Simulation summary

1. freestanding (0001)-oriented film of wurtzite GaN (P63mc, 2 cation layers thick), 2×2 cell, with 1 × (N³⁻ added on the positive face and N³⁻ taken off on the negative face) per 35 Å² cell, faces named by its polarization as cut: one-shot HSE06 on r2SCAN+rVV10 orbitals and geometries (remark: not checked against measurements; the film left that phase as it relaxed, and what it became depends on the search; the phase may yet survive in DFT) excess energy per surface area (mean of both faces, relative to the crystal) 2.293 J/m², energy relative to the bulk wurtzite (P63mc) phase 1257.3 meV per cation
2. freestanding (001)-oriented Hf0.5Zr0.5O2 thin film 2 cation layers thick, cut from the ferroelectric orthorhombic Pca2_1 phase, polar axis c, Hf and Zr in alternate planes, in-plane lattice relaxed, with areas as cut, bare, faces named by its polarization as cut: one-shot HSE06 on r2SCAN+rVV10 orbitals and geometries (remark: not checked against measurements; the film left that phase as it relaxed, and what it became depends on the search) excess energy per surface area (mean of both faces, relative to the crystal) 0.637 J/m², energy relative to the bulk monoclinic (P21/c) phase 592.1 meV per cation